| Compound | Symmetry | Functional | Formation enthalpy [eV/atom] |
|---|---|---|---|
| Y2Ni7 | P63/mmc | DFT-r2SCAN | -0.33 |
| Ba3SnO | Imma | r2SCAN+rVV10 | -1.68 |
| C14H12F2O8Zn | C2/c | r2SCAN+rVV10 | -0.65 |
| Na2Ga2O2SeS | Pm | DFT-r2SCAN | -1.57 |
| Ba2Pd2Zn3 | C2/m | DFT-r2SCAN | -0.48 |
| Cs2Te3 | Cmc21 | r2SCAN+rVV10 | -0.92 |
| ZrTl | P4/mmm | DFT-r2SCAN | -0.16 |
| LaScRh2Ga2 | P-3m1 | DFT-r2SCAN | -0.92 |
| RbLiTlBi | R3m | r2SCAN+rVV10 | -0.41 |
| AgMnTe2 | R-3m | DFT-r2SCAN | -0.30 |
| V5FeIr4 | P4/mmm | DFT-r2SCAN | -0.43 |
| C4N2S2BrCl | Pnma | r2SCAN+rVV10 | 0.28 |
| Ba3EuTa2O9 | P-3m1 | DFT-r2SCAN | -3.28 |
| Pd5Pt3 | I-4m2 | DFT-r2SCAN | -0.03 |
| Sn3Sb2Se | P21/c | r2SCAN+rVV10 | -0.13 |
| ordered Ba0.2Ca0.8 | R-3m | DFT-r2SCAN | 0.02 |